Computed values

formula, case, method, remark, "Eth (thermochemical, 0 K) [eV]"
the gas-phase dissociative ionization e⁻ + TaF4(NH2) → TaF3(NH2) + F⁺ + 2 e⁻, -, CCSD(T)//ωB97X-D3(BJ), not checked against measurements, 23.61
gas-phase dissociative electron attachment e⁻ + BMe3(OMe2) → BMe2(OMe2)⁻ (as loosely held pieces) + CH3, -, B2GP-PLYP-D3(BJ)//ωB97X-D3(BJ), not checked against measurements, 4.35
gas-phase ion-pair formation e⁻ + PPhCl2 → PCl2⁻ + Ph⁺ + e⁻, -, CCSD(T)//ωB97X-D3(BJ), not checked against measurements, 10.06
gas-phase dissociative electron attachment e⁻ + ScCl3(NMe3) → ScCl2(NMe3)⁻ + Cl, -, PBE0-D3(BJ)//ωB97X-D3(BJ), not checked against measurements; a ground state's spin is unsure, 5.10
gas-phase dissociative electron attachment e⁻ + LaCp2(SH) → LaCp2⁻ + SH, -, PBE0-D3(BJ)//ωB97X-D3(BJ), not checked against measurements; a ground state's spin is unsure, 3.50
gas-phase DEA reaction AuCl(PF3) + e⁻ → Au(PF3) + Cl⁻, -, CCSD(T)//ωB97X-D3(BJ), not checked against measurements, 0.97
gas-phase dissociative ionization e⁻ + Co(acac)(C2H4) → Co(acac) + C2H4⁺ + 2 e⁻, acac: acetylacetonato, B2GP-PLYP-D3(BJ)//ωB97X-D3(BJ), not checked against measurements; spin-contaminated; an electronic state is unsure, 12.05
the gas-phase dissociative ionization e⁻ + Cu(nacnac)(NCMe) → Cu(nacnac)⁺ + MeCN + 2 e⁻, "NCMe: acetonitrile, nacnac: N,N'-dimethyl-2,4-pentanediiminato", r2SCAN-D4//ωB97X-D3(BJ), not checked against measurements, 7.95